At the HSE06 on r2SCAN+rVV10 geometries level, rock-salt BaO with 1 Ca for Ba in 16 formula units (stress-free) (remark: not checked against measurements) shows a total energy minus that of 0.937 rock-salt BaO + 0.063 rock-salt CaO of 44.8 meV per formula unit.